Calculated properties

r²SCAN predicts that Sn3GeSi6 (R3m) has a mean atomic volume of 24.5 Å³ per atom.
LDA predicts that half-Heusler TiIrAs (F-43m) (-0.5% biaxial strain in the (001) plane) has a mean atomic volume of 16.5 Å³ per atom.
HSE12 predicts that La6InAgZn4 (No. 139) (-1.2% uniaxial strain along [001]) has a mean atomic volume of 27.9 Å³ per atom.
r²SCAN predicts that WGe (No. 198) has a mean atomic volume of 15.4 Å³ per atom.
PET-OMAD-S (machine-learned potential) predicts that MgHg2Te3 (No. 36) has a mean atomic volume of 34.2 Å³ per atom.
r²SCAN predicts that spinel zinc gallium oxide (at 6 GPa) has a mean atomic volume of 10.1 Å³ per atom.
MACE-MPA-0 (machine-learned potential) gives BaSrTiNbO6 (No. 216) a mean atomic volume of 13.4 Å³ per atom.
PBEsol gives Cd3Zn2S4Se (No. 160) a mean atomic volume of 23.0 Å³ per atom.